| Formula | Space group | Functional | Result |
|---|---|---|---|
| K2TeO3 | P63, no. 173 | DFT-HSE06 | calculated band gap 5.07 eV |
| OsCu2Be3 | P-3m1, no. 164 | DFT-r2SCAN | volume 10.1 Å³/atom |